Q: What does DFT (r2SCAN) give for a neutral lanthanum-site vacancy (V_La) in LaPdAuSn2 [P-1] (30-site supercell, all Δμ = 0 relative to the elemental phases)?
A: The formation energy is 4.18 eV.

Q: What does vdW-DF3-opt2 give for the neutral nitrogen self-interstitial (N_i) in ZrTiN [C2/m] (36-site supercell, all Δμ = 0 relative to the elemental phases) (remark: doubtful: it includes the strain energy of another functional's geometry)?
A: The formation energy is -4.08 eV.

Q: What does hybrid DFT (HSE06) give for neutral antisite molybdenum on the copper sublattice (Mo_Cu) in TiMoCu [P4/nmm] (24-site supercell, all Δμ = 0 relative to the elemental phases) (remark: doubtful: it includes the strain energy of another functional's geometry)?
A: The formation energy is 1.45 eV.

Q: What does MACE-MPA-0 (machine-learned potential) give for a neutral tellurium-site vacancy (V_Te) (site 1 of 4) in TiMo2Se2Te4 [P3m1] (36-site supercell, all Δμ = 0 relative to the elemental phases) (remark: doubtful: it includes the strain energy of another functional's geometry)?
A: The formation energy is 2.13 eV.

Q: What does DFT-PBEsol give for a neutral Au-on-Zr antisite (14-fold site) in Zr4PdAu [P4/mmm] (24-atom cell, from the pure elements)?
A: The formation energy is 0.39 eV.

Q: What does OFR2 give for neutral antisite aluminum on the tin sublattice (Al_Sn) in Pt9AlSn2 [P4/mmm] (24-site supercell, all Δμ = 0 relative to the elemental phases) (remark: doubtful: it includes the strain energy of another functional's geometry)?
A: The formation energy is -0.98 eV.

Q: What does r2SCAN+D3(BJ)-ATM give for a neutral zirconium-site vacancy (V_Zr) in ScAgZrSe4 [Imma] (28-site supercell, all Δμ = 0 relative to the elemental phases)?
A: The formation energy is 7.72 eV.

Q: What does MS1 give for a neutral lithium interstitial (Li_i) in In2GaN3 [Cc] (36-site supercell, all Δμ = 0 relative to the elemental phases) (remark: doubtful: it includes the strain energy of another functional's geometry)?
A: The formation energy is 0.71 eV.

Task: estimate the DFT (r2SCAN) result for a neutral selenium-site vacancy (V_Se) in Sc2Se [P-3m1] (27-atom cell, Se-rich growth conditions).
Answer: formation energy 4.33 eV

Q: What does hybrid DFT (HSE06) give for a neutral oxygen interstitial (O_i) in Sr2Pd3AgBi4 [P-4m2] (30-site supercell, all Δμ = 0 relative to the elemental phases) (remark: doubtful: it includes the strain energy of another functional's geometry)?
A: The formation energy is -1.32 eV.

Q: What does mBEEF give for a neutral F interstitial in SrRhO6I [P312] (27-atom cell, from the pure elements) (remark: doubtful: it includes the strain energy of another functional's geometry)?
A: The formation energy is -0.12 eV.

Task: estimate the r2SCAN+SOC result for a neutral Pt vacancy (site 5 of 5) in Mg3WPt12 [P4/mmm] (32-atom cell, from the pure elements).
Answer: formation energy 1.59 eV

Q: What does hybrid DFT (HSE06) give for a neutral cobalt-site vacancy (V_Co) in SrCoSi [P4/nmm] (24-site supercell, all Δμ = 0 relative to the elemental phases) (remark: doubtful: it includes the strain energy of another functional's geometry)?
A: The formation energy is 1.17 eV.

Task: estimate the DFT (r2SCAN) result for the neutral antimony self-interstitial (Sb_i) in ordered InP0.5Sb0.5 [Pm] (24-site supercell, all Δμ = 0 relative to the elemental phases).
Answer: formation energy 2.81 eV

Task: estimate the DFT-PBEsol result for a neutral Ta vacancy in TaVFe4 [F-43m] (24-atom cell, from the pure elements) (remark: doubtful).
Answer: formation energy 3.75 eV

Q: What does rev-vdW-DF2 give for a neutral tellurium-site vacancy (V_Te) (site 1 of 3) in Sb2SSeTe [P1] (30-site supercell, all Δμ = 0 relative to the elemental phases) (remark: doubtful: it includes the strain energy of another functional's geometry)?
A: The formation energy is 1.36 eV.